Computed values

| Formula | Symmetry | Method | Formation energy [eV per atom] |
|---|---|---|---|
| CaNi2Ge2 | I4/mmm | r2SCAN | -0.56 |
| LaPt2CuSi2 | P-3m1 | MACE-MPA-0 (machine-learned potential) | -0.85 |
| W3Mo3Al2 | P-4m2 | HSE06 | 0.10 |
| Ca3SiS | Imma | r2SCAN | -1.16 |
| W3Ti | Pm-3n | r2SCAN | 0.10 |
| ZrAl2Si2 | P-3m1 | PET-MAD-S 1.6 (machine-learned potential) | -0.24 |
| Sr2MgSe3 | P-3m1 | LDA | -1.80 |
| GaAlS3 | Cmc21 | rVV10 | -0.99 |